DFT results

formula	symmetry	system	functional	remark	result
a-HfO<sub>2</sub> (6.7 OH/nm²)	-	reaction OH* + aniline → NHPh* + H2O, in-plane cell area 1.19 nm², pressure of the gas 10 Pa	transition-state theory on ωB97M-V//r2SCAN+rVV10	r2SCAN+rVV10 missed its lab check on sticking probabilities; one patch of a glass that a learned potential made	log10 of the net rate per site in s⁻¹, ignoring competing reactions (150 °C) -2.3; log10 of the net rate per site in s⁻¹, ignoring competing reactions (250 °C) 0.6; log10 of the net rate per site in s⁻¹, ignoring competing reactions (350 °C) 1.0; log10 of the net rate per site in s⁻¹, ignoring competing reactions (450 °C) 1.0
corundum (Al<sub>2</sub>O<sub>3</sub>)	-	H-Ge pair (H<sub>i</sub>–Ge<sub>Al</sub>), charge state 0	r2SCAN meta-GGA	-	Bader charge of O (mean over 3 atoms 1.9 Å from the defect's centre) -1.59 e; Bader charge of O (mean over 3 atoms 2.6 Å from the defect's centre) -1.58 e; Bader charge of O (mean over 3 atoms 2.7 Å from the defect's centre) -1.68 e; Bader charge of Al (mean over 4 atoms 2.9 Å from the defect's centre) 2.52 e; Bader charge of Al (one atom 3.5 Å from the defect's centre) 2.52 e; Bader charge of O (mean over 2 atoms 4.2 Å from the defect's centre) -1.68 e
Mo	Im-3m, cubic	single vacancy (VMo), larger 250-site supercell	r2SCAN meta-GGA	this method missed its lab check on diffusion in compounds, but not in pure metals	formation energy 3.08 eV
gaseous ZnO	-	name: zinc monoxide	ωB97M-V//ωB97X-D3(BJ)	spin-contaminated; not a one-electron transition, so may not be a spectrum's first strong band	O 2p share of the orbital emptied by vertical ionization 98 %; root-mean-square radius of the orbital emptied by vertical ionization 0.9 Å
GaInO<sub>4</sub>Zn	P2/m, monoclinic	Ga-site Co (CoGa), Ga and Zn ordered in rows, charge 0, spin 2, about Cs symmetry, nucleus: O with 1 Co at 1.87 Å, 1 Ga at 1.89 Å and 1 Zn at 2.01 Å, 1.87 Å from the atom with the most spin, mean of 2 alike	HSE06 hybrid DFT	-	isotropic ¹⁷O hyperfine coupling a -16.6 MHz; axial ¹⁷O hyperfine coupling b (A∥ = a + 2b) -3.33 MHz; quadrupole coupling eQVzz/h of ¹⁷O 4.58 MHz; field-gradient asymmetry η 0.37; net spin on the atom (in its Voronoi cell) 0.190 electrons; net s spin on the atom (in its PAW sphere) 0.009 electrons
In-Ga-O in the amorphous phase (In:Ga at. ratio 1:1)	-	In atom (bonded to 6 O; 2.57 Å from the defect) at interstitial H (charge +1; as a hydroxyl; nearest metals In at 2.6 Å, Ga at 2.8 Å, In at 2.8 Å, Ga at 3.0 Å and Ga at 3.0 Å)	r2SCAN meta-GGA	such values missed their lab check, which had only other elements; a learned potential made the glass	quadrupole coupling C_Q of ¹¹⁵In -340 MHz; field-gradient asymmetry η 0.48
initially clean InP(110) after adsorption of 8.2 F atoms per nm²	-	reaction F(g) → F(surface), in-plane supercell area: 1.47 nm2	r2SCAN+rVV10	this method missed its lab check on metals; a rebuilt layer, which a real surface needn't reach	mean reaction energy (from zero up to this coverage) -4.38 eV
gaseous Mo(OMe)3	-	name: trimethoxomolybdenum	ωB97M-V//ωB97X-D3(BJ)	a ground state's spin is unsure	change in the cation's energy on relaxing from the neutral's geometry -1.39 eV
diamond cubic Si	Fd-3m	F on Si's site, neutral, 1 unpaired electron, F relaxed off the site, like an interstitial beside a vacancy	DFT (PBEsol)	rough, as its spin state depends on the k-points; rough, as an atom is too loosely held to be harmonic	stretching force constant between F and Si (the nearest Si among the neighbors of F and of its starting site) 18.4 eV/Å²; stretching force constant between F and Si (the 2nd to 3rd nearest Si among the neighbors of F and of its starting site) 0.1 eV/Å²; stretching force constant between F and Si (the 4th nearest Si among the neighbors of F and of its starting site) 0.6 eV/Å²
amorphous SiO<sub>2</sub> with a surface OH density of 4.1 nm⁻²	-	band of the O-H stretch of OH bonded to Si (2 modes per cell) at the reacting site before the step O-H* + HfCl4 → O-HfCl3* + HCl, slab model with a cell area of 1.5 nm²	DFT (PBEsol)	not checked against measurements; one small patch, and a learned potential made the glass	infrared intensity (per cell, field normal to the surface) 120 km/mol
clean Ru(0001) surface	-	reaction HfCl4 → HfCl3* + Cl* at a full inhibitor layer of methanesulfonic acid (bound by MeSO3H → CH3SO3* + ½ H2; 5.7 per nm²), 1.57 nm² periodic slab model	optB88-vdW//r2SCAN+rVV10	not checked against measurements; a product has no bond to the surface, and might desorb; includes a rearrangement of the surface; the inhibitors move aside, over an unknown barrier	reaction energy (from the separated reactants to the adsorbed products) -0.98 eV
an O vacancy with added Cl near the interface of amorphous HfO2 on amorphous In2O3	-	2.0 Å into the amorphous HfO2 from interface 1	TASK	one site in one model; includes a wider rearrangement of the stack; the same calculation in HSE06 missed its lab check	transition level above valence band of amorphous In2O3 (+3/+1) 0.56 eV
the product complex of the gas-phase reaction Si(OCH3)3(CH2CH2CH3) + Si(OH)3(Si(OH)3) → Si(OCH3)2(Si(OH)3)(CH2CH2CH3) + Si(OH)3(OCH3)	-	singlet; second reactant: a molecular model of an oxygen vacancy, which is an Si-Si bond; surface modeled: silica	ωB97X-D3(BJ)	-	Si-O distance (bond that the reaction breaks) 4.38 Å; Si-O Mayer bond order (bond that the reaction breaks) 0.00; Si-Si distance (bond that the reaction breaks) 4.12 Å; Si-Si Mayer bond order (bond that the reaction breaks) 0.00; Si-Si distance (bond that the reaction forms) 2.34 Å; Si-Si Mayer bond order (bond that the reaction forms) 0.88
one added water molecule (whole or as two hydroxyls) in amorphous In-Zn oxide (In:Zn = 1:5)	-	Fermi level at the conduction band minimum, against water vapour	r2SCAN meta-GGA	a learned potential made the glass; not checked against measurements, and a related check on crystals missed; without dispersion	standard deviation over sites beside voids of the formation energy (charge 0, as two hydroxyls) 0.54 eV; standard deviation over sites beside voids of the formation energy (charge 0, as a whole molecule) 0.59 eV
the gas-phase reaction TiBr4 + SiH4 → TiHBr3 + SiH3Br	-	-	ωB97M(2)//PBE0-D3(BJ)	not checked against measurements	activation enthalpy at 298 K (one step, from separated reactants) 128.8 kJ/mol
Mo(CO)2 + H⁺ + 2e⁻ channel in the electron ionization of gas-phase MoH(CO)2	-	-	ωB97M-V//ωB97X-D3(BJ)	not checked against measurements; a ground state's spin is unsure	thermochemical threshold energy at 0 K 16.30 eV
amorphous Si<sub>3</sub>N<sub>4</sub> film surface with NH<sub>2</sub> and NH site densities of 4.3 and 4.3 nm⁻², respectively	-	reaction toluidine → C7H8N* + H* (by N-H scission, opening one of the surface's Si-N bonds; toluidine = p-toluidine), 1.16 nm² periodic slab model	r2SCAN+rVV10	this method missed its lab check on barriers; its edge-sharing tetrahedra may be unusually reactive; one patch of a glass that a learned potential made; the slab has a lower form	activation barrier (from the adsorbed state) 1.54 eV; transition-state energy (relative to the separated reactants) 0.62 eV
the reaction CH3C(CH)CH3* → CH3C(C)CH3* + H* on W(110)	-	-	harmonic transition-state theory on optB88-vdW//rev-vdW-DF2	the same calculation in rev-vdW-DF2 missed its lab check on barriers	log10 of the forward rate constant in s⁻¹ (200 °C) 10.7; log10 of the forward rate constant in s⁻¹ (300 °C) 11.2; log10 of the forward rate constant in s⁻¹ (400 °C) 11.6; log10 of the backward rate constant in s⁻¹ (300 °C, per site at unit coverages) 5.4
asymmetric 52.2° grain boundary (3 -4 0)/(2 -11 10) (Σ75) in fcc Cu	-	-	r2SCAN + Landauer transport	this method missed its lab check; may depend on the cell's size; a form of nearly equal energy has another resistance	specific resistance 0.196 fΩ m²; mean electron reflection probability 18.6 %; Landauer conductance per area 0.9505 ×10¹⁵ S/m²
CH<sub>3</sub>C(O)NC(a) → CH<sub>3</sub>CO(a) + CN(a) on the iridium (111) surface	-	-	RPBE//rev-vdW-DF2	-	activation barrier from the adsorbed reactant 1.35 eV
fragmentation of gas-phase AlCl2(AsH3)⁺ to AsH3⁺ and neutral AlCl2	-	-	ωB97M-V//ωB97X-D3(BJ)	not checked against measurements	dissociation energy at 0 K 3.84 eV
an O dangling bond (backed by three Hf) near the interface of amorphous HfO2 on monolayer MoS2	-	1.5 Å into the amorphous HfO2 from interface 2	HSE06+D3(BJ)	one site in one model; a metastable level; the defect moves or rebonds away from this site; this method missed its lab check	transition level above valence band of monolayer MoS2 (+1/0) 0.82 eV; transition level below conduction band of monolayer MoS2 (+1/0) 1.30 eV; transition level above valence band of amorphous HfO2 (+1/0) 1.72 eV; transition level below conduction band of amorphous HfO2 (+1/0) 3.84 eV
gas-phase reaction AlEt3(NH2Me) → AlEt3 + MeNH2	-	-	a collision-limit estimate on r2SCAN-D4//PBE0-D3(BJ)	not checked against measurements	log10 of an upper bound on the high-pressure rate constant in s⁻¹ (200 °C) 5.9; log10 of an upper bound on the high-pressure rate constant in s⁻¹ (300 °C) 8.1; log10 of an upper bound on the high-pressure rate constant in s⁻¹ (400 °C) 9.6
pseudomorphic Ru on bare cubic TaN(100)	-	3 monolayers	r2SCAN+rVV10	includes a change of the substrate itself; a form with a torn or sheared substrate is lower; a soft, vacancy-free slab, unlike the real crystal; the slab's layers can slide, which moves energies by 0.2 eV	work function 4.20 eV; shortest distance from the first layer to substrate N 2.10 Å; Bader charge per atom of the first layer -0.26 e; magnitude of the top layer's Hirshfeld spin moment per atom 0.92 μB; top layer's d-band centre relative to the Fermi level -1.52 eV
In-Ga-Zn oxide (amorphous, 1:4:1 metal atomic ratio)	-	Ga atom (bonded to 5 O; to 4 O without the defect; 2.47 Å from the defect) at interstitial H (charge -1; as a hydroxyl; nearest metals Ga at 2.4 Å, Ga at 2.5 Å, In at 2.6 Å, Ga at 2.7 Å and In at 2.9 Å)	r2SCAN meta-GGA	such values missed their lab check; a learned potential made the glass; metals trap two of the electrons, and in HSE06 such forms are almost never as stable as charge +1; includes a lasting rearrangement of the glass	quadrupole coupling C_Q of ⁷¹Ga -26.0 MHz; field-gradient asymmetry η 0.22
CHCHCHCHCH(ads) on Mo<sub>5</sub>Si<sub>3</sub>(110) with Si termination	-	-	r2SCAN+rVV10//rev-vdW-DF2	the same calculation in rev-vdW-DF2 missed its lab check	formation energy (against CH4(g) and H2(g)) 5.56 eV
zinc-blende Si<sub>0.5</sub>Ge<sub>0.5</sub>	-	H-vacancy pair (H<sub>i</sub>–v<sub>Si</sub>), an ordered alloy, charge -1, spin 1, about C3v symmetry, nucleus: Ge with 4 Si at 2.40 to 2.42 Å, 4.09 Å from the atom with the most spin, mean of 6 alike	r2SCAN on HSE06 geometries	-	net spin on the atom (in its Voronoi cell) 0.031 electrons